DFT results

According to r²SCAN+U, Mn$_3$O$_4$F$_2$ (space group P1, No. 1) has a net magnetic moment μ of 0.78 μB/atom.